Calculated properties

With r2SCAN, we obtain for an O atom (bonded to 2 In and 1 Ga; to 3 In and 1 Ga without the defect; 2.29 Å from the defect) at an O vacancy (charge 0; the missing O was bonded to 1 In and 2 Ga; nearest metals Ga at 1.7 Å, In at 2.0 Å, Ga at 2.1 Å, Ga at 3.0 Å and Zn at 3.3 Å) in amorphous phase of InGaZnO₄ (270 K/ps quench) (remark: such values missed their lab check; a learned potential made the glass) a ¹⁷O quadrupolar coupling constant C_Q of 4.09 MHz and an EFG asymmetry parameter η of 0.42.